Relaxed structures from a DFT study of an Al vacancy near the interface of SiO2 on the polar faces of Al0.25Ga0.75N

They can include metastable forms and reference structures, such as a clean host or a free molecule. Learned potentials proposed many of the starting structures, and made any amorphous part.

A periodic cell (Al39Ga118H12N150O146Si66, charge -3), relaxed in HSE06:
531
Lattice="11.0371 11.4701 0 -11.9201 11.4701 0 0.8757 -0.6175 24.9292" pbc="T T T"
N -9.174 8.836 0.449
N 2.312 8.832 0.449
N -2.993 7.174 0.524
N -3.412 18.642 0.466
N -6.852 11.063 0.604
N 4.632 11.058 0.579
N -2.07 4.157 0.687
N 3.302 5.711 0.715
N 0.164 6.443 0.707
N -6.06 7.933 0.704
N 5.432 7.927 0.68
N -2.508 15.619 0.677
N -5.674 16.357 0.735
N 2.859 17.179 0.725
N -0.27 17.907 0.709
N -0.72 9.558 0.849
N 7.794 10.32 0.837
N 0.6 14.856 0.848
N 5.802 16.358 0.751
N -1.155 21.032 0.839
N -1.099 1.133 0.927
N 1.04 3.391 0.85
N -3.692 10.326 0.873
N -10.032 11.885 0.871
N 1.451 11.883 0.864
N -1.541 12.597 0.93
N -4.689 13.371 0.873
N 6.791 13.373 0.864
N 3.698 14.155 0.944
N -7.779 14.16 0.95
Ga -7.384 9.3 1.236
Ga 4.105 9.295 1.221
Ga -3.882 16.873 1.242
Ga -1.616 19.18 1.231
Ga -0.317 4.698 1.349
Ga -3.447 5.398 1.276
Ga 1.927 7.028 1.274
Ga -1.179 7.708 1.254
Ga -4.26 8.514 1.337
Ga 7.231 8.507 1.297
Al -10.418 10.063 1.287
Al 1.06 10.06 1.282
Ga 6.358 11.552 1.349
Ga -8.17 12.318 1.332
Ga 3.313 12.31 1.321
Ga -0.758 16.16 1.345
Ga 1.488 18.498 1.277
Ga -2.459 2.392 1.412
Ga 2.795 3.969 1.428
Al 5.027 6.168 1.373
Al 9.497 10.854 1.434
Ga -5.125 11.557 1.375
Ga -2.9 13.858 1.415
Ga 2.354 15.432 1.431
Al 4.583 17.637 1.388
Al 0.598 1.655 1.465
Al -1.982 10.851 1.454
Al 0.159 13.118 1.462
Ga -6.005 14.639 1.503
Ga 5.471 14.633 1.503
N 1.981 7.01 3.244
N -1.195 7.716 3.219
N 7.173 8.479 3.235
N -7.362 9.226 3.226
N 4.118 9.224 3.202
N 1.112 9.977 3.189
N -3.873 16.914 3.22
N -1.632 19.188 3.199
N 0.675 21.451 3.197
N 0.638 1.645 3.32
N -0.299 4.691 3.285
N -3.434 5.446 3.251
N 5.017 6.213 3.263
N -4.31 8.482 3.273
N -2.022 10.79 3.317
N 9.46 10.794 3.297
N -5.137 11.557 3.313
N 6.342 11.558 3.287
N -8.183 12.324 3.291
N 3.296 12.32 3.277
N 0.194 13.109 3.316
N -2.935 13.871 3.349
N 8.545 13.876 3.345
N -0.741 16.155 3.28
N 4.576 17.685 3.281
N 1.543 18.481 3.252
N 2.817 3.995 3.352
N -6.001 14.673 3.406
N 5.477 14.674 3.406
N 2.376 15.464 3.355
Ga -2.072 4.208 3.939
Al 3.27 5.748 3.908
Ga 0.178 6.481 3.893
Ga -2.951 7.218 3.914
Al -6.045 7.984 3.88
Al 5.434 7.986 3.86
Al 2.397 8.756 3.883
Ga -0.679 9.496 3.879
Ga -3.804 10.273 3.934
Ga 7.672 10.272 3.901
Ga -6.895 11.02 3.933
Ga 4.584 11.014 3.922
Ga -9.961 11.799 3.883
Ga 1.52 11.789 3.881
Ga -1.583 12.589 3.94
Ga 9.893 12.593 3.932
Ga -2.52 15.677 3.929
Al -5.588 16.444 3.916
Al 5.889 16.44 3.933
Al 2.832 17.213 3.914
Ga -0.266 17.946 3.876
Ga -3.395 18.686 3.883
Al 1.953 20.226 3.888
Ga -1.128 20.968 3.86
Ga 1.041 3.439 3.954
Ga -4.7 13.344 3.978
Ga 6.779 13.341 3.967
Ga -7.788 14.129 3.956
Ga 3.692 14.117 3.952
Ga 0.599 14.899 3.95
N 3.239 5.751 5.791
N 0.203 6.45 5.849
N -6.049 8.021 5.781
N 5.431 8.022 5.751
N 2.422 8.734 5.785
N -0.686 9.504 5.812
N 7.644 10.31 5.835
N -9.968 11.81 5.818
N 1.506 11.8 5.807
N -5.575 16.436 5.795
N 5.9 16.438 5.819
N 2.808 17.221 5.806
N -0.237 17.914 5.837
N -3.374 18.706 5.817
N 1.979 20.206 5.805
N -1.128 20.979 5.799
N 1.007 3.445 5.875
N -2.019 4.215 5.873
N -2.937 7.242 5.857
N -3.839 10.305 5.879
N -6.868 11.005 5.886
N 4.611 11.002 5.864
N -1.589 12.576 5.863
N 9.893 12.583 5.856
N -4.717 13.306 5.902
N 6.766 13.311 5.886
N -7.795 14.12 5.884
N 3.687 14.115 5.874
N 0.567 14.906 5.87
N -2.466 15.68 5.865
Al 1.951 6.991 6.44
Ga 9.441 10.779 6.443
Al 1.504 18.445 6.421
Ga 0.63 1.626 6.476
Ga 2.791 3.968 6.471
Al -0.276 4.7 6.474
Ga -3.382 5.458 6.533
Ga 5.019 6.24 6.491
Ga -1.149 7.74 6.489
Ga -4.285 8.501 6.509
Ga 7.195 8.505 6.471
Al -7.319 9.249 6.456
Al 4.155 9.244 6.469
Ga 1.085 10.016 6.478
Ga -2.021 10.771 6.468
Al -5.138 11.553 6.491
Al 6.339 11.552 6.469
Ga -8.208 12.314 6.485
Ga 3.265 12.299 6.489
Ga 0.194 13.077 6.48
Ga -2.923 13.862 6.464
Ga 8.551 13.867 6.464
Ga 5.467 14.646 6.501
Ga -6.009 14.663 6.496
Ga 2.355 15.418 6.458
Al -0.723 16.157 6.452
Ga -3.832 16.935 6.522
Ga 4.586 17.709 6.51
Ga -1.604 19.206 6.451
Ga 0.63 21.502 6.452
N -0.276 4.665 8.349
N 1.954 6.964 8.313
N 4.207 9.213 8.347
N 6.359 11.577 8.33
N -0.722 16.129 8.325
N 1.513 18.427 8.314
N 0.67 1.577 8.408
N 2.819 3.913 8.394
N 5.065 6.21 8.432
N -1.174 7.76 8.422
N 7.19 8.481 8.393
N -7.279 9.224 8.362
N -10.385 10.093 8.407
N 1.091 10.084 8.404
N -2.018 10.755 8.391
N 9.465 10.768 8.369
N -5.145 11.568 8.377
N -8.233 12.35 8.43
N 3.224 12.356 8.407
N 0.215 13.04 8.408
N -2.932 13.848 8.373
N 8.554 13.859 8.369
N -6.04 14.692 8.436
N 5.437 14.689 8.441
N 2.383 15.387 8.38
N -1.613 19.229 8.382
N -3.426 5.436 8.475
N -6.397 6.24 8.492
N -4.325 8.473 8.462
N -3.872 16.913 8.463
Al 3.684 14.127 8.948
Al -7.79 14.151 8.94
Ga -0.303 17.921 8.929
Ga 1.96 20.225 8.907
Ga -2.04 4.161 9.039
Ga 3.285 5.705 9.04
Ga 0.174 6.469 8.978
Ga -3.796 10.274 9.005
Ga 7.657 10.275 8.979
Ga -6.902 11.037 9.026
Al -9.95 11.842 9.047
Ga -1.595 12.563 8.979
Ga 9.884 12.579 8.957
Ga -4.702 13.376 9.022
Ga 6.781 13.354 9.039
Ga 0.608 14.846 9.034
Ga -2.495 15.634 9.016
Ga 2.858 17.141 9.032
Ga -1.124 20.994 9.04
Ga 1.047 3.39 9.059
Ga -2.934 7.233 9.118
Al 5.476 7.975 9.136
Ga 2.432 8.771 9.057
Ga -0.643 9.529 9.122
Ga 4.591 11.017 9.052
Al 1.523 11.809 9.06
Al 5.896 16.407 9.148
Ga -3.394 18.717 9.116
Al -6.032 7.999 9.157
Al -5.598 16.436 9.153
N -7.821 14.179 10.77
N 3.634 14.225 10.779
N -0.237 17.934 10.842
N 1.935 20.159 10.841
N -2.025 4.1 10.948
N 0.173 6.438 10.893
N 5.684 7.787 10.922
N 2.227 8.652 10.891
N -3.784 10.283 10.919
N 7.719 10.288 10.892
N 4.637 11.224 10.894
N -1.619 12.586 10.879
N 9.884 12.589 10.857
N -2.47 15.563 10.919
N 1.001 3.283 11.004
N 3.214 5.704 11.008
N -2.935 7.232 11.048
N -6.942 11.014 11.008
N 1.528 11.844 10.984
N -9.916 11.852 11
N -4.659 13.355 10.963
N 6.868 13.414 10.966
N 0.562 14.776 10.968
N 2.791 17.199 11.007
N -3.266 18.695 11.043
N -1.064 21.04 11.03
N -6.118 8.074 11.144
N -0.657 9.579 11.082
N -5.579 16.334 11.101
N 5.885 16.401 11.099
Al 1.466 18.418 11.158
Al 1.901 6.97 11.252
Ga 9.447 10.817 11.411
Ga 3.351 12.418 11.372
Ga -0.265 4.664 11.546
Ga -10.298 10.046 11.532
Ga -2.024 10.814 11.511
Ga -5.117 11.566 11.509
Ga 6.34 11.58 11.514
Ga -8.107 12.466 11.496
Al 0.128 12.995 11.547
Al -2.896 13.834 11.543
Ga -0.708 16.129 11.503
Al 0.55 1.516 11.587
Ga 2.771 3.901 11.638
Ga 7.234 8.51 11.648
Al -7.518 9.325 11.649
Al 8.599 13.831 11.564
Ga -6.084 14.536 11.565
Ga 5.392 14.523 11.567
Ga 2.32 15.353 11.647
Ga -3.756 16.882 11.633
Ga -3.304 5.4 11.666
Ga -1.102 7.75 11.725
Ga -4.233 8.533 11.688
Ga 1.265 10.003 11.725
Ga -1.527 19.194 11.724
Ga 5.007 6.271 11.762
Ga 4.551 17.675 11.799
O -6.884 13.444 13.036
O -8.747 9.689 13.113
O 4.687 13.57 13.054
O 0.204 0.828 13.169
H 2.799 3.741 13.162
O -0.229 12.537 13.188
O -2.665 13.62 13.247
O 8.927 13.575 13.246
H 2.316 15.327 13.176
O -0.552 16.604 13.245
H -1.191 19.351 13.221
O -0.126 5.112 13.3
H -0.993 7.798 13.256
O -5.002 11.404 13.285
O 6.574 11.482 13.282
O -2.821 5.259 13.404
O 7.556 8.936 13.409
O -3.241 16.705 13.362
O -3.958 8.939 13.461
O 1.716 9.821 13.503
O 4.922 6.097 13.608
O 4.51 17.561 13.642
O -2.402 11.071 13.734
Si -1.648 12.591 13.941
Si -3.971 10.438 14.025
O 9.04 11.022 13.974
Si 9.842 12.485 13.993
Si 7.447 10.4 14.052
Si -1.432 5.249 14.209
Si -1.856 16.704 14.163
O 3.185 7.796 14.558
Si -6.755 13.766 14.634
Si 4.758 13.783 14.648
Si -8.454 9.281 14.698
Si 2.682 9.341 14.675
O -5.567 14.893 14.747
O 4.026 10.259 14.767
O 2.822 19.172 14.752
Si 4.056 6.475 14.902
O -7.074 10.052 14.942
O 5.899 14.948 14.854
Si 3.688 17.821 14.997
O -1.853 18.031 15.136
O 2.944 5.308 15.219
O -1.431 6.563 15.207
O 3.267 14.191 15.156
O -8.203 14.252 15.166
O -1.773 15.499 15.234
O -1.364 4.032 15.273
O 2.538 16.699 15.262
O -0.804 1.484 15.495
O 6.657 10.331 15.493
O 5.157 12.511 15.549
O -1.339 12.952 15.492
O -4.543 10.528 15.555
O -6.353 12.512 15.566
O 1.134 3.296 15.671
Si 5.146 10.905 15.733
O 0.688 14.714 15.734
Si 2.659 3.831 15.797
O -9.589 9.601 15.814
Si -6.09 10.95 15.847
Si 2.229 15.214 15.829
O -4.215 17.094 15.85
Si -0.42 2.979 16.009
O -3.759 5.604 15.97
Si -0.884 14.432 16.015
Si -4.853 15.587 16.029
O 1.911 9.429 16.106
Si 6.662 15.555 16.133
Si -3.009 18.156 16.232
Si -2.555 6.674 16.337
O 4.958 6.666 16.303
O -6.44 6.531 16.376
O 8.621 8.284 16.465
O -2.884 8.263 16.603
O -1.007 21.139 16.598
O -0.611 9.653 16.748
O -3.848 14.529 16.73
O 7.693 14.485 16.757
O -6.061 15.809 17.088
Si 0.509 20.887 17.133
Si 0.893 9.359 17.317
Si 9.454 9.415 17.275
O 4.68 10.565 17.257
O 5.503 15.719 17.262
O 2.906 3.871 17.377
Si -2.061 9.4 17.425
O -6.54 10.592 17.354
O 2.533 15.262 17.399
O 8.579 10.759 17.532
O -0.857 3.05 17.59
Si 5.516 5.835 17.603
O -1.358 14.536 17.579
O -2.934 10.747 17.693
Si 5.133 17.219 17.724
O -2.513 17.667 17.699
O -2.033 6.187 17.795
O 0.621 19.425 17.879
Si -2.411 2.96 18.082
O 0.938 7.905 18.074
Si -2.917 14.467 18.06
O -10.095 10.552 18.231
O 6.858 6.326 18.439
O 1.317 10.516 18.394
O -4.584 6.275 18.565
O 4.346 5.68 18.705
Si 3.105 4.638 18.754
Si 4.83 11.008 18.794
Si 2.655 16.081 18.756
O 3.916 17.104 18.775
O -2.063 20.418 18.781
O -1.662 8.952 18.937
Si -6.57 11.022 18.903
Si 7.957 11.498 18.856
O 8.394 13.041 18.854
O -3.126 13.095 18.871
Si -3.56 17.284 18.872
Si -3.069 5.763 18.964
O 6.378 11.375 19
Si -3.496 11.539 19.007
O -3.405 15.674 19.045
O 1.348 17.019 18.953
O -2.897 4.151 19.09
O 1.802 5.531 19.1
O -7.468 12.363 19.079
O 3.972 12.367 19.081
Si 0.901 18.546 19.238
O -5.062 11.407 19.258
Si 1.34 7.05 19.394
O 3.401 3.427 19.776
O -7.093 9.745 19.776
O 4.391 9.752 19.755
Si -10.289 11.105 19.754
O 2.881 14.899 19.825
Si 1.192 11.097 19.898
O 2.084 1.173 19.974
O 2.122 19.279 19.997
O 2.576 7.822 20.088
Si 9.893 9.864 20.121
O 1.624 12.646 20.066
Si -8.35 13.322 20.056
Si 3.111 13.322 20.081
O 8.568 10.764 20.172
O 11.125 10.906 20.159
O -3.074 18.003 20.233
O -0.397 18.384 20.216
O -2.596 6.464 20.337
Si -1.58 9.866 20.276
O -2.843 10.855 20.326
O 0.076 6.877 20.409
O -0.321 10.862 20.383
Si -8.264 9.105 20.702
Si 3.264 9.126 20.743
O -9.409 10.242 20.799
O 2.146 10.281 20.91
Si -1.788 18.618 21
Si -1.343 7.122 21.119
O -1.935 20.212 21.262
O -1.535 8.709 21.383
O -7.576 13.345 21.471
O 3.935 13.367 21.469
O -6.136 11.206 22.11
O 5.372 11.217 22.088
O -7.864 8.652 22.215
O 3.673 8.68 22.261
O -1.853 17.942 22.503
O -1.407 6.465 22.625
Si -6.677 12.63 22.584
Si 4.815 12.629 22.578
O 5.363 4.203 23.219
O 1.591 7.306 23.248
O -5.359 8.638 23.18
O 6.172 8.634 23.163
O 4.922 15.679 23.229
O 0.002 4.291 23.286
O 2.768 4.702 23.344
O -0.451 15.779 23.279
O 2.325 16.171 23.348
O 1.12 18.784 23.26
O -1.255 1.927 23.379
O -2.696 4.097 23.392
O -4.095 6.252 23.426
O -5.484 13.415 23.35
O -1.682 13.39 23.369
O 5.996 13.418 23.364
O -3.134 15.556 23.376
O -4.512 17.728 23.39
O 1.556 0.871 23.506
O 4.689 6.614 23.542
Ga 6.032 10.372 23.528
O 1.112 12.328 23.505
O -2.789 8.326 23.628
O 8.751 8.335 23.562
Si 2.727 8.376 23.565
O -1.151 10.337 23.643
Ga -5.461 10.377 23.551
O 10.349 10.352 23.621
O -3.717 10.902 23.595
O 7.778 10.905 23.569
O 4.228 18.088 23.559
Si 2.268 19.847 23.554
Ga 1.206 5.572 23.687
Si -2.547 6.744 23.732
O -9.445 9.867 23.68
O 2.018 9.851 23.698
O -7.794 12.144 23.729
O 3.688 12.123 23.708
Ga -4.897 15.185 23.722
Ga 6.58 15.189 23.735
Ga 0.766 17.04 23.691
Si -2.957 18.22 23.658
Si -1.262 3.469 23.803
Si 4.216 5.079 23.848
Si 6.162 7.235 23.84
Si -1.7 14.931 23.793
Ga -0.189 0.595 23.883
Si -5.337 7.241 23.863
Ga -0.632 12.049 23.886
Si 3.772 16.548 23.858
Si -2.619 9.853 24.04
Si 8.879 9.857 24.003
Si -9.191 11.418 24.046
Si 2.289 11.406 24.038
H -0.33 20.514 24.75
H 1.941 2.756 24.757
H 0.098 9.036 24.76
H -3.849 12.714 24.78
H 7.632 12.727 24.771
H 1.505 14.218 24.755
H -6.814 13.571 24.867
H 4.668 13.571 24.861
